Computed values

orthorhombic palladium copper germanide Pd<sub>8</sub>CuGe<sub>2</sub>(001) slab (Immm), 17.2 Å slab
functional: HSE
work function: 4.85 eV

Hf5TaFe4 (P4/mmm), (110) surface, 8.8 Å film
functional: r²SCAN
work function: 4.29 eV

orthorhombic intermetallic TaW<sub>3</sub>Mo<sub>8</sub>(001) slab (Immm), 14.2 Å slab
functional: HSE
work function: 3.91 eV

NaAlP<sub>2</sub>Se<sub>6</sub>, V<sub>Al</sub><sup>0</sup> in a sheet, supercell size: 40 atoms
functional: GGA-PBEsol
remark: doubtful
work function: 5.81 eV